We ran r²SCAN on Re at the Ag position (ReAg) in 3R-AgInO2 (1 out of 7) and found that its lattice constant a is 3.285 Å, its unit-cell edge length c is 19.03 Å, its mean distance between the dopant and its 2 nearest neighbours is 2.014 Å and its change in average atomic volume is 0.434 %. We ran GGA-PBEsol on Bi at the Si position (BiSi) (4-fold site) in Ca2MgCu4Si3 (calcium magnesium copper silicide) (P-4m2) (1 out of 12) and found that its ΔE_sub is 0.2 eV. When a (100) slab of intermetallic Fe3Pt4Ni2 (C2/m) (7.8 Å thick film) is calculated with AM05, the magnetic moment per atom is 1.3 Bohr magnetons per atom. When a neutral O self-interstitial (O_i) in ZnIn2TiO6 (zinc indium titanium oxide) (R3) (supercell size: 40 atoms, reference: pure elements) is calculated with GGA-PBEsol, the defect formation energy is 1.3 eV. When Zr at the Cu position (ZrCu) in chalcopyrite CuInTe2 (1 out of 8) is calculated with r²SCAN (remark: doubtful: the moment doesn't fit the electron count, so bands are partly filled on this k-mesh), the net spin magnetization integrated over the cell is 1.501 Bohr magnetons and the largest local magnetic moment (spin contribution) is 0.798 Bohr magnetons. We ran HSE on neutral antisite Cu on the Sb sublattice (CuSb) (site 1 of 3) in Cu11Sb3 (copper antimonide) (Pm) (28-atom supercell) and found that its density of states N(E) averaged over approximately E_F ± 0.4 eV is 0.201 states/eV per atom. We ran GGA-PBEsol on the (110) surface of MoIr3Al2 (P4/mmm) (6.1 Å film) and found that its calculated energy gap is 0.0 eV. When LN-type ZnSnO3 is calculated with GGA-PBEsol, the B_0 is 186 GPa. We ran BEEF-vdW on intermetallic Pt2Cu3 (Pm) and found that its density of states N(E) averaged over approximately E_F ± 0.4 eV is 0.544 states/eV per atom. When intermetallic La2ZnCd2Ga2 (Cm) is calculated with BEEF-vdW (remark: doubtful: it includes the strain energy of another functional's geometry), the mixing enthalpy with respect to C2/m La2Zn3Ga2 and C2/m La2Cd3Ga2 is -3.386 meV per atom. We ran PET-MAD-S 1.6 (machine-learned potential) on ScMoC2 (scandium molybdenum carbide) (P63/mmc) and found that its arithmetic mean of the Voigt and Reuss shear moduli is 146.8 GPa, its E_Hill is 367.2 GPa, its elastic tensor component C11 is 437.8 GPa, its elastic tensor component C12 is 168.3 GPa, its elastic tensor component C13 is 145.9 GPa and its elastic tensor component C33 is 415.2 GPa. We ran r²SCAN on intermetallic VNi (Cmmm) and found that its lattice constant a is 6.376 Å, its b-axis length is 5.967 Å, its unit-cell edge length c is 2.474 Å, its ρ_calc is 7.735 g/cm3, its mean nearest-neighbour (NN) spacing is 2.454 Å and its average distance from Ni to its 13 nearest neighbors is 2.626 Å. We ran AM05 on YBi5Sc2O12 (yttrium bismuth scandium oxide) (P1) (remark: doubtful: it includes the strain energy of another functional's geometry) and found that its mixing enthalpy with respect to R-3 Y3ScO6 and R-3 Bi3ScO6 is 7.854 meV per atom. We ran HSE on a neutral Ca vacancy (next to 10 Ca and 2 Mg) in Ca5Mg (P-62m) (36-atom cell) and found that its density of states N(E) averaged over approximately E_F ± 0.4 eV is 0.832 states/eV per atom. We ran BEEF-vdW on neutral antisite In on the As sublattice (InAs) (next to 1 Ca, 3 In and 3 Sr) in Sr2CaIn2As4 (strontium calcium indium arsenide) (P-1) (supercell size: 36 atoms, reference: pure elements) (remark: doubtful: it includes the strain energy of another functional's geometry) and found that its defect formation energy is 1.8 eV. We ran r²SCAN on Se at the Te position (SeTe) (site 2 of 5) in La4SbTe7 (P-4m2) (1 out of 14) (remark: doubtful) and found that its density of states N(E) averaged over approximately E_F ± 0.4 eV is 0.173 states/eV per atom. When the (100) surface of YbRu2Ge2 (I4/mmm) (8.4 Å film) is calculated with r²SCAN+SOC (remark: doubtful: the average over energy may be far from the value at the Fermi level itself, and can even change the other way), the density of states N(E) averaged over approximately E_F ± 0.2 eV is 2.548 states/eV per atom. We ran GGA-PBEsol on a (010) film of Y2Ni2Sn (about 11 Å thick) and found that its density of states N(E) averaged over approximately E_F ± 0.2 eV is 0.735 states/eV per atom. We ran PET-OMAD-S+D3(BJ) (machine-learned potential) on In2Sb2S3Te3 (R3m) and found that its arithmetic mean of the Voigt and Reuss shear moduli is 21.79 GPa, its E_Hill is 57.15 GPa, its elastic tensor component C11 is 88.22 GPa, its elastic tensor component C12 is 39.77 GPa, its elastic tensor component C13 is 35.88 GPa and its elastic tensor component C33 is 62.75 GPa. We ran PBEsol+DMFT on MnIn (P4/mmm) and found that its largest lasting magnetic moment of any d shell in the paramagnetic regime is 3.164 Bohr magnetons and its maximum instantaneous local moment of a d shell is 3.385 Bohr magnetons. When a (11-20) slab of intermetallic MnFe2Ni (P3m1) (3.7 Å thick film) is calculated with HSE12s, the magnetic moment per atom is 3.0 Bohr magnetons per atom. When Al5N4As (Cm) is calculated with DFT-LDA, the density of states N(E) averaged over approximately E_F ± 0.4 eV is 0.089 states/eV per atom. When In at the Sn position (InSn) in intermetallic YNiSn (P31m) (1 out of 9) is calculated with r²SCAN, the density of states N(E) averaged over approximately E_F ± 0.4 eV is 0.467 states/eV per atom. When a (100) slab of intermetallic Ir3Ni (I4/mmm) (7.5 Å thick film) is calculated with optPBE-vdW, the vacuum work function is 5.6 eV.